DFT results

compound & symmetry & system & method & lattice parameter a [Å] & length of lattice vector c [Å] & theoretical density [g/cc] & minimum distance from Mo to its nearest neighbors [Å] & lattice strain Δd/d$_{0}$ of the (110) planes [%] \\
\hline
MoWO6 & P4mm & +1.2% biaxial strain in the (110) plane & DFT-PBEsol & 5.330 & 4.011 & 5.476 & 1.715 & -0.195 \\